First-principles data

crystal; symmetry; system; theory; remark; highest Γ-point phonon frequency [cm^-1]
rhombohedral CdZn₄Se₄Te; R3m; -; PBEsol; without LO-TO splitting; 229
Sn2GeSe3; P3m1; +0.8% biaxial strain in the (11-20) plane; PBEsol; without LO-TO splitting; 171
Ru4GeSi3; R3; at 4 GPa; PBEsol; without LO-TO splitting; 444
hexagonal Ba₂NiZnAs₂; P6̄m2; -; PET-OMat-S (machine-learned potential); without LO-TO splitting; 215
BaMoAsO6; P312; -; HSE06; without LO-TO splitting; 760
ZrTi3S8; R-3m; -; PET-OMat-S (machine-learned potential); without LO-TO splitting; 358
tetragonal Li₅PS; P4/mmm; uniaxial strain ε = -0.8% along [001]; PBEsol; without LO-TO splitting; 487
ZrFeRhGa; F-43m; -0.75% biaxial strain in the (001) plane; HSE06; without LO-TO splitting; 257
hexagonal lithium monoboride; P6₃/mmc; -; PET-OMat-S (machine-learned potential); without LO-TO splitting; 1335
NbAu4; I4/m; -; HSE06; without LO-TO splitting; 164
rhombohedral magnesium bromide; R3̄m; -; PBEsol+D3(BJ); without LO-TO splitting; 311
rhombohedral manganese hexafluorotitanate; R3̄; -; PBEsol; without LO-TO splitting; 595
monoclinic Zn₃Al; C2/m; -1% isotropic strain within the (010) plane; PBEsol; without LO-TO splitting; 296
trigonal CdHg₅Te₆; P3m1; uniaxial strain ε = -0.8% along [0001]; Stillinger-Weber (force field); without LO-TO splitting; 199
rhombohedral HgCdSe₂; R3m; at the lattice parameters of HgZnSe₂; PBEsol; without LO-TO splitting; 222
tetragonal magnesium boron nitride; P4/mmm; -; PBEsol; without LO-TO splitting; 1744